magnesium gadolinium platinum germanide (MgGdPtGe2) (space group I-4m2, No. 119) was studied in AM05+U, where its net magnetic moment equals 1.41 μB per atom.
Within MGGAC, Mn2NiPt9 (space group P-3m1) is found to have a net magnetic moment of 0.93 μB per atom.
nickel tin fluoride (NiSnF6) (space group R-3, No. 148) was studied in r2SCAN-L, where its net magnetic moment equals 0.25 μB per atom.
Within optB88-vdW, hafnium vanadium nitride (HfV2N) (space group P4/nmm, No. 129) (lattice parameters set to HfTa2N values) is found to have a net magnetic moment of 0.22 μB per atom.
Ba2V2Se2OF2 (space group I4/mmm) (+0.75% uniaxial strain along [100]) was studied in r²SCAN (remark: not the ground state), where its net magnetic moment equals 0.67 μB per atom.
Within WC, intermetallic MnTlSn (space group I4mm, No. 107) is found to have a net magnetic moment of 1.19 μB per atom.
Within r²SCAN, intermetallic Sc2ZrTiCu8 (space group I4/mmm, No. 139) is found to have a net magnetic moment of 0.08 μB per atom.
Within DFT-LDA, intermetallic NiAu (space group P4/nmm, No. 129) (external pressure of 8 GPa) is found to have a net magnetic moment of 0.20 μB per atom.
Within PBEsol+SOC, Cu3Co4Ge2 (space group P-3m1) is found to have a net magnetic moment of 0.20 μB per atom.
ScZrCoZn (space group P4mm) (+1.5% shear strain between [001] and [100]) was studied in HSE, where its net magnetic moment equals 0.24 μB per atom.
Within LDA (VWN), UNI (space group P4/nmm) is found to have a net magnetic moment of 0.67 μB per atom.
F6NO2Ru (space group Cmmm, No. 65) (external pressure of 3 GPa) was studied in r2SCAN+rVV10, where its net magnetic moment equals 0.30 μB per atom.